Calculated properties

Calculations on LiMg6GaO8 (P4/mmm, No. 123) with DFT-PBEsol (remark: doubtful: it includes the strain energy of another functional's geometry) yield a formation energy of -2.5 eV atom⁻¹. With DFT-PBEsol, we obtain for ordered In0.5Al1.5O3 (R3, No. 146) a formation energy of -2.7 eV atom⁻¹. Calculations on alpha-cristobalite silicon dioxide with PBEsol+D3 yield a formation energy of -2.8 eV atom⁻¹. When it is measured, the formation enthalpy is -909 kJ/mol (α-cristobalite, 298 K). Calculations on Pb2Sn2Se2TeS (P4/mmm) with DFT-PBEsol yield a formation energy of -0.4 eV atom⁻¹. Calculations on CdMgAsCl (P-6m2, No. 187) with PBE+D3(BJ) yield a formation energy of -0.7 eV atom⁻¹. With r2SCAN+rVV10, we obtain for TaReSn2S8 (Pmm2, No. 25) a formation energy of -0.5 eV atom⁻¹. With DFT-PBEsol, we obtain for ordered NaTa0.5Nb0.5O3 (P4/mmm, No. 123) a formation energy of -2.6 eV atom⁻¹. With AM05, we obtain for HfWO4 (P4/mmm, No. 123) a formation energy of -2.4 eV atom⁻¹.